a-InGaZnO$_{4}$ cooled at a rate of 3 × 10¹² K/s, O atom (of a hydroxyl; neighbours Ga at 1.95 Å (which has 5 O), In at 2.14 Å (6 O); H at 0.982 Å; 0.98 Å from the defect) at interstitial H (charge +1; as a hydroxyl; nearest metals Ga at 2.3 Å, Ga at 2.7 Å, In at 2.8 Å, Zn at 2.9 Å and In at 3.0 Å), convolved with a 1 eV broadening function, energies calibrated on the observed peak of ZnO by r2SCAN with a full core hole (remark: not checked against measurements; a learned potential made the glass; includes a lasting rearrangement of the glass) -> peak cross-section of the O K-edge absorption (1st of 2 peaks) 0.77 Mb, peak cross-section of the O K-edge absorption (2nd of 2 peaks) 1.40 Mb